DFT results

Sn3Ge3N8 (P-6), -3% biaxial strain in the (0001) plane by SevenNet-l3i5 (machine-learned potential) => energy relative to the unstrained structure 19.12 meV/atom, mean in-plane stress σ_∥ (positive = tensile) -6.764 GPa
Cd4Te3Se (P-43m), +1.8% shear strain between [001] and [110] by bond-order (force field) => energy relative to the unstrained structure 0.712 meV/atom, shearing stress 0.393 GPa
ordered Si₂Ge₀.₅Sn₀.₅C (Pm), (100) biaxial strain, ε_∥ = +4.5%, ε_⊥ = 0 by SevenNet-0 (machine-learned potential) => energy relative to the unstrained structure 33.71 meV/atom, mean in-plane stress σ_∥ (positive = tensile) 6.628 GPa
YSc4N5 (Immm), -0.8% biaxial strain in the (001) plane by r²SCAN => energy relative to the unstrained structure 2.452 meV/atom, mean in-plane stress σ_∥ (positive = tensile) -3.767 GPa
tetragonal rutile stannic oxide, uniaxially strained by -2% along [100] by rigid-ion Morse (force field) => energy relative to the unstrained structure 2.662 meV/atom, uniaxial stress (tension positive) -3.521 GPa
CsKPdBr₄ (Pmmm), [100]–[010] shear strain: +2.25% by GGA-PBE => energy relative to the unstrained structure 0.216 meV/atom, shearing stress 0.076 GPa
cubic AlLaO₃ (Pm3̄m), under uniaxial strain of +3% in the [110] direction, other dimensions fixed by LDA => energy relative to the unstrained structure 11.38 meV/atom, uniaxial stress (tension positive) 11.77 GPa, harmonic mean of the directional hole effective masses 0.869 m₀
SiCO₄ (P2₁), (010) plane strained biaxially by +2.4% by LDA => energy relative to the unstrained structure 6.654 meV/atom, mean in-plane stress σ_∥ (positive = tensile) 4.377 GPa
Bi₃SbSTe₅ (P1), [010]–[100] shear strain: +2.25% by PBE+D3(BJ) (remark: doubtful: it relaxed to a cell whose proportions differ from the given one's by over 8%) => energy relative to the unstrained structure 1.413 meV/atom, shearing stress 0.626 GPa
Ta₂NbSi₆ (C222), (001) plane strained biaxially by +1% by GGA-PBEsol => energy relative to the unstrained structure 3.653 meV/atom, mean in-plane stress σ_∥ (positive = tensile) 4.158 GPa
Pb2Ge5Si5 (P3m1), +0.8% biaxial strain in the (0001) plane by MACE-MPA-0 (machine-learned potential) => energy relative to the unstrained structure 1.126 meV/atom, mean in-plane stress σ_∥ (positive = tensile) 0.903 GPa
Ga4P2AsSb (Pmm2), +2% biaxial strain in the (100) plane, other dimensions held by SevenNet-0+D3(BJ) (machine-learned potential) => energy relative to the unstrained structure 8.683 meV/atom, mean in-plane stress σ_∥ (positive = tensile) 2.964 GPa
NbPS (Immm), uniaxially strained by +0.5% along [100] by MACE-MPA-0 (machine-learned potential) => energy relative to the unstrained structure 0.167 meV/atom, uniaxial stress (tension positive) 0.666 GPa
ordered Cd₀.₅Zn₀.₅ClBr (Cm), (100) biaxial strain, ε_∥ = +3%, ε_⊥ = 0 by PBE+D3(BJ) => energy relative to the unstrained structure 9.867 meV/atom, mean in-plane stress σ_∥ (positive = tensile) 2.192 GPa
C15 ZrW₂, (001) plane strained biaxially by -1.2% by EAM (force field) => energy relative to the unstrained structure 6.259 meV/atom, mean in-plane stress σ_∥ (positive = tensile) -4.585 GPa
Ta₂Mo₂O₁₁ (R3̄m), uniaxially strained by +1.5% along [112̄0] by PBE+D3(BJ) => energy relative to the unstrained structure 1.226 meV/atom, uniaxial stress (tension positive) 1.732 GPa